Calculated properties

optPBE-vdW predicts that a (112̄0)-oriented surface of corundum-type In₂S₃ (13.1 Å thick film) has a surface energy of 0.59 J/m².
HSE12 predicts that a (110)-oriented surface of InCuAgSc (F4̄3m) (11.5 Å thick film) (remark: doubtful: it includes the strain energy of another functional's geometry) has a surface energy of 1.29 J/m².
MACE-MPA-0 (machine-learned potential) gives a (110)-oriented surface of Mo₂TaSi₆ (C2/m) (8.5 Å thick film) a surface energy of 2.19 J/m².
HSE06 hybrid DFT predicts that a (110)-oriented surface of CoRb₃H₆ (Fm3̄m) (8.9 Å thick film) has a surface energy of 0.39 J/m².
DFT (PBEsol) gives a (001)-oriented surface of Bi₂Ir (C2/m) (17.5 Å thick film) a surface energy of 0.64 J/m².
PET-OMAD-S (machine-learned potential) gives a (001)-oriented surface of Rh₄MgGe₆ (I4̄2m) (13.6 Å thick film) a surface energy of 1.47 J/m².
MACE-MPA-0 (machine-learned potential) gives a (010)-oriented surface of Sn₃CuNi₃ (Cm) (6.1 Å thick film) a surface energy of 0.90 J/m².
HISS gives a (110)-oriented surface of In₂PdZr (P4/mmm) (6.8 Å thick film) (remark: doubtful: it includes the strain energy of another functional's geometry) a surface energy of 1.35 J/m².
SevenNet-l3i5 (machine-learned potential) predicts that a (110)-oriented surface of Ni₄Pt₂Co₃ (C2/m) (9.7 Å thick film) has a surface energy of 2.64 J/m².
DFT (PBEsol) gives a (001)-oriented surface of PtMg₂Sr (Cmcm) (8.1 Å thick film) a surface energy of 0.79 J/m².
DFT (PBEsol) predicts that the (100) surface of Cs2PbCl2At2 (I4/mmm) (5.7 Å film) has a surface energy of 0.11 J/m².
rMS-RPBEl gives a (101̄1)-oriented surface of In₂Se (P3̄m1) (8.9 Å thick film) (remark: doubtful: it includes the strain energy of another functional's geometry) a surface energy of 0.21 J/m².